{"compound": "Zr5FeSb3", "space_group": "P6_3/mcm", "system": "(10-10) surface, top layer 2 Sb, then 2 Zr", "method": "r2SCAN", "displacement of surface antimony atoms away from the middle of the slab [Å]": 0.11}